Compound & Symmetry & Case & Functional & Remark & Result \\
\hline
Pt$_{8}$V & I4/mmm & at 600 K & r2SCAN & metallic, and in good metals electrons carry most of the heat; the lattice part leaves out scattering by electrons, so may be too high & lattice thermal conductivity (a) 2.0 W/(m K); lattice thermal conductivity (b) 2.0 W/(m K); lattice thermal conductivity (c) 2.5 W/(m K) \\
WMo2Te4Se2 & P3m1 & - & r2SCAN and r2SCAN+rVV10 & - & static permittivity 14.5 \\
AlNb$_{2}$C MAX phase & P6$_{3}$/mmc & at 300 K & r2SCAN & - & median free path (heat carriers) 62 nm; median speed (heat carriers) 2.9 km/s; median lifetime (heat carriers) 23 ps \\
InTa7O19 & P-6c2 & - & HSE06 & - & electronic permittivity 4.79; refractive index 2.19; birefringence 0.018; reflectance below the gap 0.139; electronic polarisability 44.3 Å³ per formula unit \\